With r2SCAN+U, we obtain for F4MnNa (space group P21/c) a density of 3.32 g/cc and an energy relative to competing phases of -27 meV atom⁻¹.